Computed values

DFT-r2SCAN predicts that monoclinic Ca<sub>4</sub>RhPd (No. 15) has a K<sub>0</sub> of 36 GPa.

r²SCAN+rVV10 predicts that La5Al2Te2 (Cmce) has a K<sub>0</sub> of 50 GPa.